{"compound": "M-phase (P21/c) HfO2 (-111) film with 3 layers of metal ions and vacuum on both sides", "system": "bare", "method": "HSE06 on r2SCAN+rVV10 geometries", "remark": "not checked against measurements", "specific surface energy (mean of both faces) [J m⁻²]": 1.1, "E_rel (reference: bulk monoclinic P21/c) [meV per cation]": 511.5, "absolute difference in E_vac between the top and bottom surfaces [eV]": 0.00}
{"compound": "polar o-phase (Pca21) Hf0.5Zr0.5O2 (111) film with 6 layers of metal ions and vacuum on both sides", "system": "polar axis c, Hf and Zr in alternate planes, with 1 × (OH⁻ added on the positive face and H⁺ added on the negative face) per 45 Å² cell", "method": "r2SCAN+rVV10", "remark": "not checked against measurements", "specific surface energy (mean of both faces, relative to the crystal and free H2O at 0 K) [J m⁻²]": 1.2, "E − E_ref (ref.: bulk monoclinic P21/c with isolated H2O at 0 K) [meV per cation]": 328.0, "bulk energy difference ΔE, parent phase minus monoclinic (P21/c) phase [meV per cation]": 38.7, "adsorption energy ΔE_ads of H2O on the bare slab, normalized per pair of surface charges added (negative if stabilizing) [eV]": -2.656}
{"compound": "polar o-phase (Pca21) ZrO2 (100) film with 4 layers of metal ions and vacuum on both sides", "system": "polar axis c, with 2 × (O replaced by 2 F) on each face per 26 Å² cell", "method": "HSE06 on r2SCAN+rVV10 geometries", "remark": "not checked against measurements", "specific surface energy (mean of both faces, relative to the crystal and free HF and H2O at 0 K) [J m⁻²]": -1.1, "ΔE vs. bulk m-phase (P21/c) and free HF and H2O at 0 K [meV per cation]": -381.0, "bulk energy difference ΔE, parent phase minus monoclinic (P21/c) phase [meV per cation]": 62.7, "ΔE_rxn per O exchanged for 2 F (clean-slab reference, HF consumed, H2O formed, negative if favored) [eV]": -2.295, "absolute difference in E_vac between the top and bottom surfaces [eV]": 0.00, "IP − IP_bare (each from the bulk valence band edge and averaged over both faces) [eV]": 1.61}